First-principles data

- Y4CS3 (space group No. 139), substitutional selenium on the sulfur site (site 1 of 2), 1 of 12 replaced: PBEsol substitution energy 0.70 eV
- magnesium zinc telluride MgZnTe2 (space group No. 33), (010) surface plane, 8.9 Å thick film: PET-OMat-S+D3(BJ) (machine-learned potential) surface energy 0.41 J/m²
- yttrium scandium nitride YScN2 (space group No. 10), substitutional carbon on the nitrogen site (site 2 of 4), 1 of 12 replaced: HSE06 substitution energy 4.30 eV
- strontium gold silicide SrAu6Si (space group No. 166), (10-10) surface plane, 9.7 Å thick film: HSE06 computed band-gap energy 0.00 eV